Computed values

Rb5AgO2Te (space group P4/mmm) / HISS / wavenumber of the lowest-lying optical phonon at the Brillouin zone centre (negative if imaginary) 45.91 1/cm
NbWAl (space group Imma) / PET-OMat-S (machine-learned potential) / wavenumber of the lowest-lying optical phonon at the Brillouin zone centre (negative if imaginary) 80.66 1/cm
In4AlP3As2 (space group R3m) / PBEsol / wavenumber of the lowest-lying optical phonon at the Brillouin zone centre (negative if imaginary) 33.34 1/cm / direction-averaged lattice contribution to the thermal conductivity at room temperature 16.84 W/(m·K) / κ_ph(300 K) perpendicular to the c axis 18.46 W/(m·K) / lattice thermal conductivity parallel to c (300 K) 13.58 W/(m·K) / lattice thermal conductivity (κ_xx + κ_yy + κ_zz)/3 at room temperature with one isotope per element 16.87 W/(m·K)
CaPbSSe (space group R3m) / PBEsol / wavenumber of the lowest-lying optical phonon at the Brillouin zone centre (negative if imaginary) 68.86 1/cm / direction-averaged lattice contribution to the thermal conductivity at room temperature 2.086 W/(m·K) / κ_ph(300 K) perpendicular to the c axis 2.094 W/(m·K) / lattice thermal conductivity parallel to c (300 K) 2.071 W/(m·K) / lattice thermal conductivity (κ_xx + κ_yy + κ_zz)/3 at room temperature with one isotope per element 2.096 W/(m·K)
NbRh2Al3 (space group P4/mmm) / LDA / wavenumber of the lowest-lying optical phonon at the Brillouin zone centre (negative if imaginary) 116.5 1/cm
MgCdSTe (space group P3m1), +1% strain along [0001], no Poisson relaxation / PBEsol / wavenumber of the lowest-lying optical phonon at the Brillouin zone centre (negative if imaginary) 38.96 1/cm
Ta4WTi (space group P4/mmm) / PBEsol / wavenumber of the lowest-lying optical phonon at the Brillouin zone centre (negative if imaginary) 55.09 1/cm / ρ_ab (phonon-limited, 300 K) 33.56 μΩ cm / c-axis resistivity due to electron-phonon scattering at room temperature 45.84 μΩ cm / EPC constant λ 1.545 / 300 K electron mean free path 1.693 nm
K2TeS2 (space group Cmc2_1) / HISS / wavenumber of the lowest-lying optical phonon at the Brillouin zone centre (negative if imaginary) 53.84 1/cm
TiNi2 (space group Cmcm), -1% uniaxial strain along [010] / r2SCAN / wavenumber of the lowest-lying optical phonon at the Brillouin zone centre (negative if imaginary) 120.8 1/cm
Ga2Se2S (space group Cm), -4.5% equibiaxial strain in (100), other strain components zero / r2SCAN+D3(BJ) / wavenumber of the lowest-lying optical phonon at the Brillouin zone centre (negative if imaginary) 42.94 1/cm
VRh2Ni (space group P4/mmm) / HSE06 / wavenumber of the lowest-lying optical phonon at the Brillouin zone centre (negative if imaginary) 125.5 1/cm
Ga4AsPSb2 (space group I-4) / r2SCAN / wavenumber of the lowest-lying optical phonon at the Brillouin zone centre (negative if imaginary) 71.66 1/cm